{"compound": "GaN with an amorphous Nd0.9Al0.1O1.5 overlayer", "method": "dielectric-dependent PBE0", "remark": "a learned potential made the glass; 4f levels left out", "theoretical gate dielectric bandgap [eV]": 5.237}
{"compound": "4H-SiC with an amorphous Zr0.6Ga0.4O1.8 overlayer", "method": "dielectric-dependent PBE0", "remark": "a learned potential made the glass", "theoretical gate dielectric bandgap [eV]": 5.524}